| formula | symmetry | case | method | remark | ΔH_f [eV atom⁻¹] |
|---|---|---|---|---|---|
| rhombohedral Hg₂SiGeO₆ | No. 148 | - | MACE-MPA-0 (machine-learned potential) | - | -1.29 |
| tetragonal Y₃Pd₂Al | No. 123 | - | MS-B86bl | doubtful: it includes the strain energy of another functional's geometry | -0.74 |
| monoclinic Sr₂Cu₂BiSb | No. 12 | - | GAM | doubtful: it includes the strain energy of another functional's geometry | -0.25 |
| ScMnFeB2 | I-4m2 | - | AM05 | doubtful: it includes the strain energy of another functional's geometry | -0.55 |
| tetragonal Sc₅In₃N₈ | No. 99 | - | SCAN+rVV10 | doubtful: it includes the strain energy of another functional's geometry | -1.39 |
| monoclinic Pd₄Au₃Sn₂ | No. 12 | - | r2SCAN+SOC | doubtful: it includes the strain energy of another functional's geometry | -0.32 |
| orthorhombic Ir₅Cu₂ | No. 71 | - | DFT-PBEsol | - | 0.10 |
| ZrRh3Zn2 | P-3m1 | - | PET-MAD-S 1.6 (machine-learned potential) | - | -0.72 |
| Na4In4AsP3 | P1 | - | DFT (LDA) | doubtful: it includes the strain energy of another functional's geometry | -0.31 |
| double perovskite Sr₂LuNbO₆ | - | - | DFT-r2SCAN | - | -3.41 |
| LaY3Hf2Zr2O14 | C2/m | - | SevenNet-0 (machine-learned potential) | - | -3.53 |
| orthorhombic BaCaSnP₂ | No. 36 | - | DFT-r2SCAN | - | -0.99 |
| tetragonal Pd₄Te | No. 114 | - | TM | - | -0.21 |
| hexagonal Sc₃PdAl₃Si₂ | No. 189 | - | PET-OMAD-S (machine-learned potential) | - | -0.83 |
| monoclinic Cs₂PbBr₄ | No. 12 | - | DFT-r2SCAN | - | -1.75 |
| tetragonal Pd₁₀InHgSe₂ | No. 139 | - | MS-B86bl | doubtful: it includes the strain energy of another functional's geometry | -0.29 |
| orthorhombic FeNi₃B₂ | No. 42 | - | DFT-PBEsol | - | -0.30 |
| hexagonal BaCaAs₂ | No. 187 | - | PET-OMAD-S (machine-learned potential) | - | -1.07 |
| monoclinic Al₂InGaN₄ | No. 8 | - | DFT-PBEsol | doubtful: it relaxed to a cell whose proportions differ from the given one's by over 8% | -0.86 |
| monoclinic CaZnAs | No. 12 | - | r2SCAN+SOC | doubtful: it includes the strain energy of another functional's geometry | -0.90 |
| rhombohedral In₂Al₂BAs₅ | No. 160 | - | TM | doubtful: it includes the strain energy of another functional's geometry | -0.04 |
| monoclinic Hf₂TiTe₆ | No. 12 | free-standing 2D crystal, layer number N = 1 | rVV10 | - | -0.59 |
| Ca2PbBr6 | C2/m | sheet, 1 layer | SevenNet-l3i5+D3(BJ) (machine-learned potential) | - | -1.84 |
| tetragonal MgYPd₂ | No. 123 | - | r2SCAN+D3(BJ) | - | -0.80 |